Calculated properties

AgSbSe (#62) by HSE06 -> calculated minimum vertical band gap 0.622 eV
Ir4Sb4Se3S (R3) by optB88-vdW -> calculated minimum vertical band gap 1.532 eV
HgZn3Se2Te2 (#8) by DD-r²SCANH -> calculated minimum vertical band gap 1.143 eV
Al2SnO5 (#63), lattice fixed to that of Al2TiO5 by HSE06 -> calculated minimum vertical band gap 5.740 eV
Ca2CdO3 (P-3m1), on the lattice of Sr2CdO3 by HSE06 -> calculated minimum vertical band gap 3.236 eV
Si2CGe (P-4m2) by HSE06 -> calculated minimum vertical band gap 0.398 eV
GaAlN2 (#59), -1% (100) biaxial strain by r2SCAN -> calculated minimum vertical band gap 3.110 eV
BaNiF6 (#148) by HLE17 -> calculated minimum vertical band gap 2.064 eV
SrBO3 (#1) by LDA -> calculated minimum vertical band gap 4.147 eV
Ba3SrSi2S8 (#5) by PBEsol -> calculated minimum vertical band gap 3.143 eV
Al4BAs3Sb2 (#160), at 2 gigapascals by PBE0 -> calculated minimum vertical band gap 0.517 eV
YScAl2N4 (#12) by optB88-vdW -> calculated minimum vertical band gap 1.743 eV